First-principles data

We ran PET-OMat-S (machine-learned potential) on MnFePd3Co3 (space group P2/m) (+3% biaxial strain in the (010) plane) and found that its energy relative to the unstrained cell is 6.838 meV/atom and its mean in-plane stress, positive in tension is 2.549 GPa.